Calculated properties

compound	space group	case	observed	functional	remark	result
PbSb2O6-type CaSb2O6	P-31m	interstitial O	-	r2SCAN with HSE06 band edges	-	transition level ε(2+/+) measured from the VBM 0.57 eV; transition level ε(2+/+) measured down from the CBM 4.21 eV; transition level ε(+/0) measured from the VBM 1.66 eV; transition level ε(+/0) measured down from the CBM 3.13 eV; transition level ε(0/2−) measured from the VBM 3.84 eV; transition level ε(0/2−) measured down from the CBM 0.94 eV
Ir<sub>3</sub>RuO<sub>8</sub>	Immm	Cu as a dilute alloying solute	-	r2SCAN meta-GGA	it replaces Ru	heat of solution ΔH<sub>sol</sub> at the solubility limit 0.75 eV; solute relaxation volume -1.1 Å³ per solute atom; magnetic moment of the solute atom -0.8 μB
Al<sub>6</sub>NaRb<sub>2</sub>F<sub>21</sub>	C2	native Al interstitial	-	r2SCAN with HSE06 band edges	By its imaginary polar vibration the perfect crystal would distort at 0 K, and these numbers are for the undistorted form	number of singly occupied orbitals in the +3 charge state 0.00; number of singly occupied orbitals in the +1 charge state 0.00; number of singly occupied orbitals in the 0 charge state 1; number of singly occupied orbitals in the -1 charge state 2
Ruddlesden-Popper ZrBa<sub>2</sub>O<sub>4</sub>	-	Zr-on-Ba antisite defect	-	r2SCAN with HSE06 band edges	further charges may be stable	number of singly occupied orbitals in the +2 charge state 0.00; number of singly occupied orbitals in the +1 charge state 1; number of singly occupied orbitals in the 0 charge state 0.00
WSr<sub>3</sub>N<sub>4</sub>	Pmn2<sub>1</sub>	W-on-N antisite defect, 4b (0.2 0.69 0.55), allowed μ<sub>i</sub> giving the lowest defect E<sub>form</sub>	-	r2SCAN with HSE06 band edges	further charges may be stable	ΔE<sub>f</sub>(q = +2) with the Fermi energy at the VBM 3.99 eV; ΔE<sub>f</sub>(q = +1) with the Fermi energy at the VBM 5.26 eV; ΔE<sub>f</sub>(q = 0) with the Fermi energy at the VBM 7.53 eV; ΔE<sub>f</sub>(q = -1) with the Fermi energy at the VBM 10.81 eV; ΔE<sub>f</sub>(q = -2) with the Fermi energy at the VBM 13.73 eV; ΔE<sub>f</sub>(q = -3) with the Fermi energy at the VBM 17.16 eV
15R-ZnS	-	(01-12)-oriented surface, terminated by a half-occupied layer of S over Zn, S and Zn, from the bulk band edges	ZnS (cubic, F-43m): electron affinity = 3.9 eV (298 K)	r2SCAN meta-GGA	-	CBM depth below vacuum 3.7 eV
YB<sub>6</sub>	Pm-3m	neutral missing B atom, B-rich growth conditions	-	r2SCAN meta-GGA	-	ΔE<sub>f</sub> 2.0 eV
ordered CaSe<sub>0.8</sub>S<sub>0.2</sub>	Immm	(001)-oriented surface, terminated by a half-occupied layer of CaSe over CaSe, CaSe and CaS, from the bulk band edges	-	r2SCAN+rVV10	-	CBM depth below vacuum 2.6 eV
ordered Rb<sub>0.5</sub>K<sub>0.5</sub>PbAs	P3m1	-	-	r2SCAN+rVV10	-	average volume per atom 34 Å3/atom
TbNiGe3	Cmmm	(010) surface, ending in 2 Ge over Ni	-	r2SCAN meta-GGA	-	work function 5.3 eV
Mo<sub>3</sub>Gd<sub>2</sub>O<sub>12</sub>	P-42<sub>1</sub>m	(201)-oriented surface, terminated by O (out of 3 O) over O, O, Gd, 2 O (out of 3 O) and O, from the bulk band edges	-	HSE06 hybrid DFT	-	CBM depth below vacuum 3.7 eV
Mg<sub>2</sub>Ba<sub>2</sub>P<sub>3</sub>	C2/m	(100)-oriented surface, terminated by Ba over P	-	r2SCAN+rVV10	-	position of filled surface states above the valence band edge 0.20 eV; E<sub>CBM</sub> − E<sub>SS</sub> (lowest unoccupied surface state) 0.24 eV; mean tensile surface stress (τ<sub>11</sub> + τ<sub>22</sub>)/2 0.6 N/m
CdAlSbTe	R3m	Sb vacancy	-	HSE06 hybrid DFT	further charges may be stable	transition level ε(−/2−) measured from the VBM 1.13 eV; transition level ε(−/2−) measured down from the CBM 0.65 eV; transition level ε(2−/3−) measured from the VBM 1.61 eV; transition level ε(2−/3−) measured down from the CBM 0.17 eV
Rb2ThF6	P-62m	Th on Rb's site, in the growth that favours it most	-	r2SCAN with HSE06 band edges	-	ΔE<sub>f</sub>(q = +3) with the Fermi energy at the VBM -19.05 eV; ΔE<sub>f</sub>(q = +2) with the Fermi energy at the VBM -11.83 eV; ΔE<sub>f</sub>(q = 0) with the Fermi energy at the VBM 3.83 eV; ΔE<sub>f</sub>(q = -1) with the Fermi energy at the VBM 12.07 eV
GaNiTi	P-62m	(10-10)-oriented surface, terminated by a half-occupied layer of GaNiTi over Ga	-	r2SCAN meta-GGA	-	E<sub>surf</sub> 2.3 J m⁻²
c-Si	-	complex of an interstitial Ni atom and a substitutional P impurity	-	HSE06 hybrid DFT	-	transition level ε(+/0) measured from the VBM 1.12 eV; transition level ε(+/0) measured down from the CBM 0.03 eV